First-principles data

[LDA] Ta3TeI7 [P63mc, #186], Br on the I site (site 2 of 3), 1 in every 28 substituted (remark: doubtful: it includes the strain energy of another functional's geometry): energy of substitution = -0.54 eV
[N12] Ga5AuTe8 [C2, #5], Br on the Te site (site 2 of 4), 1 in every 16 substituted (remark: doubtful): energy of substitution = -0.04 eV
[HSE06] rhombohedral perovskite lanthanum aluminate, In on the Al site, 1 in every 8 substituted (remark: doubtful: it includes the strain energy of another functional's geometry): energy of substitution = 5.35 eV
[PBEsol] Ga2In3P5 [C2, #5], As on the P site (site 1 of 3), 1 in every 15 substituted: energy of substitution = 0.12 eV
[r²SCAN] Ga2In2BAs5 [Cm, #8], N on the As site (site 2 of 5), 1 in every 15 substituted: energy of substitution = 0.91 eV
[AM05] L21 Co2MnGe, Pt on the Ge site, 1 in every 8 substituted (remark: doubtful: it includes the strain energy of another functional's geometry): energy of substitution = 1.59 eV
[r²SCAN] ZnCd2SeTe2 [Cm, #8], Br on the Se site, 1 in every 6 substituted (remark: doubtful): energy of substitution = 1.15 eV
[PET-OMat-S (machine-learned potential)] 3R-CuYO2, Sc on the Cu site, 1 in every 7 substituted: energy of substitution = -1.57 eV